- BN (space group F-43m), C on B's site next to Si on B's site, charge +1, spin 1/2, about Cs symmetry, nucleus: B with 4 N at 1.55 to 1.61 Å, 2.58 Å from the atom with the most spin, mean of 2 alike: DFT-HSE06 (remark: this charge is never the stable one; in a test radical the isotropic part was over 25% off the all-electron value) smallest-magnitude ¹¹B A-tensor principal component 2.72 MHz, middle ¹¹B hyperfine tensor eigenvalue (ordered by magnitude) 3.38 MHz, ¹¹B principal hyperfine component A$_{zz}$ (largest in magnitude) 6.72 MHz, core spin-polarisation contribution to the ¹¹B Fermi contact term -0.84 MHz